Simulation summary

r²SCAN+rVV10 predicts that P [No. 64] (black-P-type (axes a < c < b), uniaxial tensile stress along [001]) has a distance between the P-P neighbours that the load stretches most (at 27.5% tensile strain) of 2.345 Å, a distance between the P-P neighbours that the load stretches most (at 30% tensile strain) of 2.362 Å and a distance between the P-P neighbours that the load stretches most (at 32.5% tensile strain) of 2.378 Å.